First-principles data

Calculations on a surface Ni atom (bonded to 4 Si, and to S of the adsorbate; 0.2 Å above the adsorbate-free surface's top heavy atom) beside reacted SF4 (split into F2S (on Ni) and 2 × F (on Si)) on clean (010)-oriented NiSi surface (Pnma convention, b shorter than a and c) (coverage 0.89 per nm²) with PBEsol ΔSCF on r²SCAN+rVV10 geometries (remark: its lab check passed, but had no case like this; the thin slab distorts; the surface is metastable, as it has a lower form; other products may be lower) yield a XPS chemical shift of Ni 2p3/2 from the substrate component of -0.19 eV.
With HSE06 ΔSCF on r²SCAN+rVV10 geometries, we obtain for a Ni atom (in C3NiO3; bonded to 3 C, and to O of the surface) of the adsorbed product of the step Ni(CO)4 → Ni(CO)3* + CO on (101) surface of α-cristobalite SiO₂ with a single-silanol density of 4.9 nm⁻² (coverage 0.61 per nm²) (remark: not checked against measurements; the product may have lower forms; less sure for a transition metal in a compound) a Ni 2p3/2 core-level shift with respect to Ni bound to 4 C atoms in gaseous Ni(CO)₄ of -1.63 eV.